NH2 on substrate-free graphene, molecularly adsorbed at 0.77 per nm² / r2SCAN+rVV10 / shortest N_ads–C_surf bond distance: 1.51 angstrom / largest-magnitude change in N-H bond length on adsorption (signed): -0.008 angstrom